Compound; System; Method; Remark; Result
O interstitial near the amorphous Al2O3/amorphous InGaZnO4 interface; 1.5 Å into the amorphous InGaZnO4 from interface 2, bonded to 1 In + 2 O at charge +2, bonded to 1 Al + 1 Ga + 1 In + 1 Zn at charge -2; HSE06; "one site in one model; its depth differs with its charge; this method missed its lab check"; isotropic O-17 hyperfine coupling of the atom with the most spin (charge state -1) -41.7 MHz
interstitial O defect in the near-interface region of an amorphous Al2O3/bixbyite In2O3(001) stack; charge-dependent bonding (+2: 2 Al + 1 In, -2: 4 Al), 0.4 Å within a-Al2O3 from interface 2; HSE06; "one site in one model; the defect moves or rebonds away from this site; its depth differs with its charge; this method missed its lab check"; isotropic O-17 hyperfine coupling of the atom with the most spin (charge state -1) -47.2 MHz
missing O atom with 2 F atoms added, near the boundary of amorphous ZrO2 on amorphous Al2O3; depth in a-Al2O3 = 0.1 Å, relative to interface 1; HSE06; "one site in one model; its depth differs with its charge; this method missed its lab check"; isotropic O-17 hyperfine coupling of the atom with the most spin (charge state +1) -73.8 MHz
Zn_Hf defect near the interface between amorphous HfO2 and the amorphous InGaZn4O7 beneath it; 5.9 Å from interface 1 in a-HfO2, coordinated by 6 O; HSE06; "one site in one model; this method missed its lab check"; isotropic O-17 hyperfine coupling of the atom with the most spin (charge state -1) -64.3 MHz
V_S carrying 2 extra F atoms near the amorphous HfO2/single-layer WS2 interface; within 1L WS2, 1.5 Å away from interface no. 1; HSE06+D3(BJ); "one site in one model; this method missed its lab check"; isotropic O-17 hyperfine coupling of the atom with the most spin (charge state +1) -46.9 MHz
Ga vacancy with added H near the interface of amorphous SiO2 on β-Ga2O3(-201); at a depth of 2.5 Å inside the β-Ga2O3, measured from interface 1; HSE06; "one site in one model; this method missed its lab check"; isotropic O-17 hyperfine coupling of the atom with the most spin (charge state -1) -47.5 MHz
Zn_Si defect near the interface between amorphous SiO2 and the amorphous InGaZnO4 beneath it; 0.5 Å from interface 2 in a-SiO2, coordinated by 4 O; HSE06; "one site in one model; this method missed its lab check"; isotropic O-17 hyperfine coupling of the atom with the most spin (charge state -1) -56.4 MHz
O interstitial near the amorphous Al2O3/amorphous SiO2 interface; d = 3.4 Å into a-Al2O3 (interface 1), coordination 1 O + 1 Si for charge +1 and 2 Si for charge -2; HSE06; "one site in one model; its depth differs with its charge; this method missed its lab check"; isotropic O-17 hyperfine coupling of the atom with the most spin (charge state -1) -39.3 MHz